DFT results

BaPd [#63]
functional: DFT (r2SCAN)
mean phonon frequency (Ba): 74 cm-1
mean phonon frequency (Pd): 72 cm-1

scotlandite (PbSO3)
functional: DFT (r2SCAN)
mean phonon frequency (Pb): 63 cm-1
mean phonon frequency (S): 498 cm-1
mean phonon frequency (O): 415 cm-1

SnB2O3F2 [#157]
functional: DFT (r2SCAN)
remark: without LO-TO splitting
highest zone-center phonon: 1043 cm-1

monazite-type CaSO4
functional: DFT (r2SCAN)
rms displacement along one axis at 298 K (Ca): 0.093 Å
rms displacement along one axis at 298 K (S): 0.077 Å
rms displacement along one axis at 298 K (O): 0.106 Å